compound, symmetry, system, method, γ_surf [J m-2]
TiZrN, Pmmn, "(010) facet, t_film = 10.3 Å", r2SCAN+SOC, 1.82